compound	symmetry	case	theory	remark	result
a 5-atom Pt cluster on θ-TaN(0001), with a full layer of NH in the places of the next N	-	-	DFT-PBEsol	an idealized termination; the same calculation in r2SCAN+rVV10 missed its lab check; reactions weren't searched for, so a lower one may exist	energy of the surface-bond-breaking configuration relative to the lowest-energy intact configuration -2.16 eV
insertion channel of the gas-phase SiHCl + SiHCl₃ reaction leading to SiHCl₂SiHCl₂	-	-	transition-state theory with Eckart tunneling on ωB97M-V//ωB97X-D3(BJ)	this method missed its lab check on rates; may be far slower at low pressure	common logarithm of the limiting high-pressure reaction probability per collision at 100 °C -6.9; common logarithm of the limiting high-pressure reaction probability per collision at 200 °C -6.6; common logarithm of the limiting high-pressure reaction probability per collision at 300 °C -6.3; common logarithm of the limiting high-pressure reaction probability per collision at 400 °C -6.1
Al3Ti	I4/mmm	antisite disorder, D022 structure, long-range order parameter 0.00, where 1 is ordered and 0 random, begun with parallel moments	DFT-PBEsol	a cell changed shape, which a film might not allow; relaxed without spin	typical Ti–Ti nearest-neighbor distance 2.80 angstrom; typical distance d(Ti–Al) to the closest Al atom 2.75 angstrom; typical Al–Al nearest-neighbor distance 2.78 angstrom
formation of cyclo[CCCH₂CH₂CCCHCH]* and H* from cyclo[CCCH₂CH₂CCCH₂CH]* on the Ir(100) facet	-	-	rev-vdW-DF2	-	length of the breaking C-H bond in the transition state 1.55 angstrom; abs(ν_imag) at the TS, rigid slab 970 cm^-1; Q_ads^TS (Bader, net) -0.63 e; ZPE difference between transition state and initial state -0.22 eV
β-Ga₂O₃	C2/m	S(O)-V(O) pair, on the O site with 3 Ga neighbours at a mean 1.91 Å and the O site with 3 Ga neighbours at a mean 1.87 Å, net spin 1 μB at charge +1 and 0 μB at charge 0, in a metastable form at charge +1	DD-r2SCAN + one-dimensional multiphonon theory with HSE06 coupling	one charge is never the lowest (negative U); the host also self-traps holes; from an extrapolated curve; depends on where the coupling is taken; such values missed their lab check badly, and real capture can be far faster	hole trapping cross-section at 300 K, direct multiphonon mechanism, trap charge 0 before capture 2.3e-21 cm²
substitutional Pd on the Ni site 0.7 Å below the Ni-terminated δ-Ni₂Si(100) surface	-	axes b < a < c	rev-vdW-DF2	-	Pd height above the topmost atoms of the clean surface -0.20 angstrom; off-center displacement of Pd 0.48 angstrom; Pd–Si nearest-neighbour distance 2.36 angstrom; Pd–Ni nearest-neighbour distance 2.65 angstrom; atoms-in-molecules (AIM) charge of palladium -0.61 e; maximum host-atom displacement 0.10 angstrom
gaseous Zr(SiMe3)(OMe)3	-	name: trimethoxo(trimethylsilyl)zirconium	binary-encounter-Bethe (BEB) theory on G0W0 levels//ωB97X-D3(BJ)	not checked against measurements	electron-impact total ionization cross section (TICS) at 50 eV 32.4 Å²; electron-impact total ionization cross section (TICS) at 70 eV 34.1 Å²; electron-impact total ionization cross section (TICS) at 100 eV 33.0 Å²; electron-impact total ionization cross section (TICS) at 200 eV 26.2 Å²; electron-impact total ionization cross section (TICS) at 500 eV 15.3 Å²; electron-impact total ionization cross section (TICS) at 1000 eV 9.29 Å²
the reaction Rh(hfac)(CO)2* → Rh(hfac)(CO)* + CO* on Rh(211) precovered with 5.6 NH per nm²	-	1.78 nm² cell, hfac: hexafluoroacetylacetonate	RPBE//rev-vdW-DF2	the top lies below the separated reactants or products	apparent activation barrier, referenced to the gas-phase reactant -0.46 eV
am-HfO₂ with a surface OH concentration of 6.7 per nm²	-	Ti atom (bonded to 4 I, and to 2 O of the surface) of intact adsorbed TiI4, coverage 0.84 per nm²	r2SCAN on r2SCAN+rVV10 geometries	one small patch, and a learned potential made the glass; less sure, as electrons probably drifted into a level that the hole pulls down	Bader charge of Ti with the core hole (hole charge included) 1.60 e; screening electrons gained by the adsorbate with the core hole (Bader count, which overstates charge transfer) 0.30
a parallel bilayer of GaSe in AbbA AbbA stacking	-	under a vertical pressure of 4 GPa, sites lettered from the bottom, anions in capitals	rev-vdW-DF2	not checked against measurements; sensitive to the choice of valence shells	relative enthalpy (energy) w.r.t. the AbbA BccB stacking configuration 266.10 meV per unit cell; d_int (distance between the layers' facing atomic planes) 3.394 angstrom
interstitial F at the (111) twin boundary in MnP-type NiSi	-	one solute atom per 1.14 nm²	DFT-PBEsol	not checked against measurements	E_seg,min (bulk interstitial reference in NiSi, negative = bound) -1.85 eV
Ru(0001) with a quarter monolayer of atomic oxygen adsorbed at hcp hollows in a (2×2) arrangement	-	surface Ru atom (bonded to 9 Ru, and to Cl of the adsorbate; 1.2 Å below the adsorbate-free surface's top heavy atom; one of 4 alike) beside reacted WCl6 (split into Cl4W (on O and Ru) and 2 × Cl (on Ru)), coverage 0.99 per nm²	r2SCAN ΔSCF on r2SCAN+rVV10 geometries	its lab check passed, but had no case like this; other products may be lower	Ru 3d5/2 core-level binding energy relative to E_F (calibrated against one experimental peak) 279.58 eV; Ru 3d5/2 binding energy shift relative to the substrate peak -0.42 eV; Ru 3d5/2 XPS shift due to initial-state effects, measured from the substrate's own peak -0.38 eV; final-state term of ΔE_B(Ru 3d5/2) relative to the substrate peak -0.04 eV